[hybrid DFT (HSE06)] N vacancy plus F close to the interface between SiO₂ and a polar face of GaN, 3.9 Å deep in GaN, interface 1, Ga-face (0001) GaN/SiO₂ (remark: one site in one model; this method missed its lab check): Fermi contact coupling of 69Ga at the atom carrying the most spin, charge state +1 = 1749.3 MHz
[hybrid DFT (HSE06)] Si on Ga's site with added H near the interface of Al2O3 on GaN(0001), 6.1 Å deep in GaN, interface 1, Ga-face (0001) GaN/Al₂O₃ (remark: one site in one model; the passivant doesn't stay bonded at the defect; this method missed its lab check): Fermi contact coupling of 69Ga at the atom carrying the most spin, charge state +1 = 1860.2 MHz